Calculated properties

[DFT-PBEsol] BiIn2O5 (space group C2/c, No. 15): E_f = -1.34 eV/atom